DFT results

Crystal & Symmetry & System & Functional & Remark & Work function (mean of the top and bottom faces) [eV] \\
\hline
tetragonal copper dialuminide & No. 140 & isolated 0.57 nm thick (110) slab, 5-layer slab, Al-terminated on both sides, outermost Al–Al interlayer spacing 1.35 Å before relaxation, ordered Cl adlayer on the top surface at 4.9 atoms/nm² & r2SCAN & this method missed its lab check on elements' work functions & 4.46 \\